{"compound": "Zn5MgO6", "space_group": "R3, No. 146", "method": "PBE+D3(BJ)", "remark": "doubtful: it includes the strain energy of another functional's geometry", "energy of formation [eV per atom]": -1.6}
{"compound": "CsBaI3", "space_group": "Pnma", "system": "-2.25% uniaxial strain along [001], other dimensions held", "method": "MACE-MPA-0+D3(BJ) (machine-learned potential)", "energy relative to the unstrained cell [meV/atom]": 1.164, "uniaxial stress, positive in tension [GPa]": -0.353}
{"compound": "Sc4N3F3", "space_group": "C2, No. 5", "system": "-1% uniaxial strain along [100]", "method": "PBE", "hole mass (harmonic mean over directions) [m_e]": 2.732}
{"compound": "La2Au2SnAs", "space_group": "P-6m2", "system": "-2% biaxial strain in the (0001) plane", "method": "PBE", "strain normal to the (0001) plane [%]": 3.201}
{"compound": "CuRhCs4C4", "space_group": "P-3m1, No. 164", "method": "PBEsol", "volume [Å³ per atom]": 28}
{"compound": "SbVTe4", "space_group": "Pmn21", "method": "vdW-DF-C09", "density of states within about 0.4 eV of the Fermi level [states/eV per atom]": 0.731}
{"compound": "Cr2MgTe4", "space_group": "Fd-3m, No. 227", "system": "at 5 GPa", "method": "PBE", "shear modulus (Hill average) [GPa]": 16.67, "Young's modulus (Hill average) [GPa]": 46.38, "elastic constant C11 [GPa]": 83.10, "elastic constant C12 [GPa]": 64.63, "elastic constant C44 [GPa]": 24.75, "largest spin moment on one atom [μB]": 2.992}
{"compound": "AgCoY2", "space_group": "P4/mmm, No. 123", "method": "PBEsol", "energy of formation [eV per atom]": -0.2}
{"compound": "WMoN", "space_group": "P2/m", "system": "+4.5% shear strain between [010] and [100]", "method": "RPBE", "density of states within about 0.2 eV of the Fermi level [states/eV per atom]": 0.589, "energy relative to the unstrained cell [meV/atom]": 7.751, "shear stress [GPa]": 4.550}
{"compound": "Fe5Ni3", "space_group": "C222", "method": "PBEsol", "longest distance from Ni to its first shell of neighbours [Å]": 2.507}
{"compound": "Ca2BiNbO6", "space_group": "P4/mmm", "method": "r2SCAN", "density of states within about 0.2 eV of the Fermi level [states/eV per atom]": 0.132}
{"compound": "SbAlAs2", "space_group": "P3m1, No. 156", "system": "on the lattice of GaAlAs2", "method": "PBEsol", "density of states within about 0.2 eV of the Fermi level [states/eV per atom]": 0.329, "mean Fermi velocity [10⁵ m/s]": 7.319}